MS-B86bl gives SrCu [P63/mmc] a ΔE_f of -0.06 eV/atom. PBEsol predicts that CrV2WN4 [P-6m2] (P-6m2 order with 9% unlike pairs) has an average volume per atom of 8.7 Å³/atom. r2SCAN gives Y5LiIn4 [P4/mmm] (at 1 GPa) a lattice parameter along the a axis of 3.618 Å, a c-axis length of 19.68 Å, a crystal density of 5.869 g/cm3, a nearest-neighbor distance averaged over all atoms of 3.213 Å, a minimum distance from In to its nearest neighbors of 3.191 Å and a longest In bond length in the first coordination shell of 4.045 Å. optB88-vdW gives NiCo2Ir2ZnGa2 [P4mm] a total magnetic moment per atom of 0.30 μB/atom. rev-vdW-DF2 gives InNbS3 [P21/m] (-1% biaxial strain in the (100) plane) a DOS within ~0.2 eV of E_F of 0.199 states/eV per atom, a strain energy E_s of 1.703 meV/atom and a mean in-plane stress σ_∥ (positive = tensile) of -1.257 GPa. r2SCAN predicts that KRuBi2O6 [R3, rhombohedral] (-3.6% (0001) biaxial strain) has a total magnetic moment per atom of 0.26 μB/atom. PET-OMat-S (machine-learned potential) predicts that CaRuCuSi2 [I-4m2] (-0.5% biaxial strain in the (001) plane) has a strain energy E_s of 0.402 meV/atom and a mean in-plane stress σ_∥ (positive = tensile) of -0.777 GPa. r2SCAN gives CsKCa2As2 [P4mm, tetragonal] a m_h* (harmonic average over directions) of 0.866 m_0 and a median photon energy of the optical transitions of 4.176 eV. HSE06 predicts that HgGa4As4S [R3m, rhombohedral] (-2.4% (10-10) biaxial strain) has a c-axis length of 48.65 Å, a crystal density of 5.949 g/cm3, a nearest-neighbor distance averaged over all atoms of 2.403 Å, a minimum distance from Hg to its nearest neighbors of 2.520 Å, a longest Hg bond length in the first coordination shell of 2.577 Å and a (10-10) out-of-plane strain of 1.644 %. PBEsol predicts that Ti3MnPd4 [P4/mmm] has a lattice parameter along the a axis of 3.088 Å, a c-axis length of 12.07 Å, a crystal density of 9.002 g/cm3 and a nearest-neighbor distance averaged over all atoms of 2.606 Å. SCAN+rVV10 gives TiSnTaS6 [P3m1] a DOS within ~0.2 eV of E_F of 0.294 states/eV per atom. WC gives MoCoPt2 [Pmm2, orthorhombic] (collinear uudd ordering) a total magnetic moment per atom of 0.00 μB/atom.